DFT results

crystal	symmetry	functional	result
Lu4N2S3	C2/m	r²SCAN	G 54 GPa; Young's modulus (Y) 135 GPa
Mn14FeGa	Cmmm	r²SCAN	net magnetization 0.49 μ_B/atom